Simulation summary

Crystal, Symmetry, Method, Mean electron effective mass [electron masses]
Zn₃BeSe₄, No. 215, LDA, 0.12